DFT (r2SCAN) gives Zr5Rh2Al4 in Pbam a d_NN(Zr–Rh) of 2.66 Å, a d_NN(Rh–Al) of 2.73 Å and a d_NN(Zr–Al) of 2.96 Å.
DFT (r2SCAN) gives the yttrium gold germanide Y₃Au₄Ge₂ in C2/m, No. 12 a d_NN(Au–Ge) of 2.54 Å, a d_NN(Y–Au) of 3.08 Å and a d_NN(Y–Ge) of 3.10 Å.
DFT (r2SCAN) predicts that intermetallic PdAu₂Bi in F-43m, No. 216 has a shortest Au–Au bond length of 2.93 Å, a d_NN(Pd–Au) of 2.93 Å and a d_NN(Pd–Bi) of 2.93 Å.
DFT (r2SCAN) gives the sodium strontium scandium fluoride NaSrScF₆ in P-31c, No. 163 a d_NN(Sc–F) of 2.02 Å, a d_NN(Na–F) of 2.27 Å and a d_NN(Sr–F) of 2.44 Å.
r2SCAN+U predicts that CuPtAsO₆ in C2/c, No. 15 has a d_NN(As–O) of 1.83 Å, a d_NN(Pt–O) of 1.95 Å and a d_NN(Cu–O) of 2.02 Å.
r2SCAN+rVV10 gives the potassium sodium neptunium iodide KNa₂NpI₆ in R3, No. 146 a d_NN(Np–I) of 3.13 Å, a d_NN(Na–I) of 3.14 Å and a d_NN(K–I) of 3.39 Å.
r2SCAN+rVV10 gives Te in R-3, No. 148 a shortest Te–Te bond length of 2.86 Å.
DFT (r2SCAN) gives the calcium zinc nitride Ca₂ZnN₂ in C2/m, No. 12 a d_NN(Zn–N) of 1.92 Å and a d_NN(Ca–N) of 2.33 Å.
DFT (r2SCAN) predicts that intermetallic Sc₃Ti₂Zn₃ in Immm, No. 71 has a d_NN(Ti–Zn) of 2.73 Å and a d_NN(Sc–Zn) of 2.84 Å.
r2SCAN+U predicts that Li₂Mn₃SbO₈ in C2/m, No. 12 has a d_NN(Li–O) of 1.91 Å, a d_NN(Mn–O) of 1.91 Å and a d_NN(Sb–O) of 1.94 Å.
r2SCAN+rVV10 gives SbBO3 in P21/c a d_NN(B–O) of 1.37 Å and a d_NN(Sb–O) of 2.00 Å.
DFT (r2SCAN) gives Cs3Rb2PuO6 in C2/m a d_NN(Pu–O) of 2.02 Å, a d_NN(Rb–O) of 2.89 Å and a d_NN(Cs–O) of 2.91 Å.